Simulation summary

[PET-OMAD-S (machine-learned potential)] ScCu3Se3 (R-3), -1.5% biaxial strain parallel to (0001): total energy per atom referenced to zero strain = 3.710 meV per atom, mean in-plane stress σ_∥ (positive = tensile) = -2.289 GPa
[DFT-PBEsol] Sr4ZrTi3O12 (Pmmm), +1% biaxial strain parallel to (010): total energy per atom referenced to zero strain = 2.464 meV per atom, mean in-plane stress σ_∥ (positive = tensile) = 3.401 GPa
[DFT-PBE] chalcostibite-type copper antimony diselenide, -1% biaxial strain parallel to (010): total energy per atom referenced to zero strain = 1.180 meV per atom, mean in-plane stress σ_∥ (positive = tensile) = -0.739 GPa
[DFT (r2SCAN)] tetragonal SiS2 (I-42d), +1.6% biaxial strain in the (001) plane: total energy per atom referenced to zero strain = 0.585 meV per atom, mean in-plane stress σ_∥ (positive = tensile) = 0.419 GPa
[PET-OMat-S+D3(BJ) (machine-learned potential)] ordered Sb2S1.5Te1.5 (C2/m), -1% biaxial strain parallel to (001): total energy per atom referenced to zero strain = 0.925 meV per atom, mean in-plane stress σ_∥ (positive = tensile) = -0.549 GPa
[Tersoff (force field)] GeSi5 (C2/m), -2% uniaxial strain along [010]: total energy per atom referenced to zero strain = 3.566 meV per atom, uniaxial stress σ (positive in tension) = -2.771 GPa
[PET-OMat-S (machine-learned potential)] Zn4S2SeTe (P3m1), +4.5% [0001] uniaxial strain: total energy per atom referenced to zero strain = 13.66 meV per atom, uniaxial stress σ (positive in tension) = 4.159 GPa
[PET-OMat-S (machine-learned potential)] W3MoSi8 (C2/m), -1.5% biaxial strain in the (010) plane: total energy per atom referenced to zero strain = 10.58 meV per atom, mean in-plane stress σ_∥ (positive = tensile) = -8.595 GPa
[vdW-DF-cx] LiSbTe2 (R-3m), -3% biaxial strain parallel to (0001): total energy per atom referenced to zero strain = 12.01 meV per atom, mean in-plane stress σ_∥ (positive = tensile) = -2.393 GPa
[DFT (r2SCAN)] Sc4In3YN8 (Pm), +1.6% biaxial strain parallel to (001) (remark: doubtful): total energy per atom referenced to zero strain = 8.036 meV per atom
[DFT-PBEsol] ordered ZnS0.75Se0.25 (P3m1), +0.5% biaxial strain parallel to (0001): total energy per atom referenced to zero strain = 0.354 meV per atom, mean in-plane stress σ_∥ (positive = tensile) = 0.714 GPa
[DFT-PBE] CsKPtF6 (F-43m), +1% [111] uniaxial strain: total energy per atom referenced to zero strain = -0.003 meV per atom, uniaxial stress σ (positive in tension) = -0.018 GPa
[DFT-PBE] GaAl2Sb2As (Imm2), +1.5% biaxial strain parallel to (001): total energy per atom referenced to zero strain = 3.057 meV per atom, mean in-plane stress σ_∥ (positive = tensile) = 1.216 GPa
[PET-OMAD-S (machine-learned potential)] InAl2P3 (P3m1), -1.2% biaxial strain parallel to (0001): total energy per atom referenced to zero strain = 3.186 meV per atom, mean in-plane stress σ_∥ (positive = tensile) = -1.951 GPa
[rev-vdW-DF2] Ge4SSeTe2 (Pm), +3.38% [100]/[010] shear strain: total energy per atom referenced to zero strain = 3.505 meV per atom, shear stress component = 1.310 GPa
[MACE-MPA-0 (machine-learned potential)] SnSi2 (Imm2), +2.25% [010]/[001] shear strain: total energy per atom referenced to zero strain = 1.527 meV per atom, shear stress component = 0.867 GPa
[PET-OMat-S (machine-learned potential)] Ru3IrCo3 (P3m1), -3% uniaxial strain along [0001], other dimensions held: total energy per atom referenced to zero strain = 17.22 meV per atom, uniaxial stress σ (positive in tension) = -15.02 GPa
[SevenNet-l3i5 (machine-learned potential)] YFe3 (R-3m), -1.6% biaxial strain parallel to (0001): total energy per atom referenced to zero strain = 3.767 meV per atom, mean in-plane stress σ_∥ (positive = tensile) = -2.468 GPa
[DFT (r2SCAN)] VNiCu (Imm2), -3% [001] uniaxial strain (remark: doubtful: it includes the strain energy of another functional's geometry): total energy per atom referenced to zero strain = 11.54 meV per atom
[PET-OMAD-S (machine-learned potential)] Pt2GaSb (Pmn21), +2.4% biaxial strain in the (001) plane: total energy per atom referenced to zero strain = 10.27 meV per atom, mean in-plane stress σ_∥ (positive = tensile) = 3.777 GPa
[GFN1-xTB (tight binding)] ordered Sn0.4Si0.6 (Imm2), +1% biaxial strain parallel to (100), zero out-of-plane strain: total energy per atom referenced to zero strain = 2.747 meV per atom, mean in-plane stress σ_∥ (positive = tensile) = 1.633 GPa
[DFT (r2SCAN)] ZrGeO4 (zirconium germanate) (Pmn21), +3% biaxial strain parallel to (100), zero out-of-plane strain (remark: doubtful): total energy per atom referenced to zero strain = 26.82 meV per atom
[DFT-PBEsol] w-boron nitride, +1.5% biaxial strain parallel to (0001): total energy per atom referenced to zero strain = 8.533 meV per atom, mean in-plane stress σ_∥ (positive = tensile) = 15.15 GPa
[DFT-PBEsol] AlSb (F-43m), -2.4% uniaxial strain along [110]: total energy per atom referenced to zero strain = 4.227 meV per atom, uniaxial stress σ (positive in tension) = -1.954 GPa